Calculated properties

[a tunnelling model on r2SCAN (our DFT code, on VASP's structure)] S dopant occupying Si site 4 in plane 2 of an amorphous Co0.50Si0.50 contact to Si (1 Co and 4 Si nearest neighbors, sample 2): common logarithm of the specific contact resistance ρ_c in Ω·cm² = -9.36
[HSE06 (our DFT code)] O2 on a Rh monolayer on Ru(0001) with 3/4 ML of preadsorbed O: ΔE‡(O2 dissociation) = 2.88 eV, O2 adsorption energy (dissociative) = -1.19 eV, work function of the surface before the arrival of O2 = 6.78 eV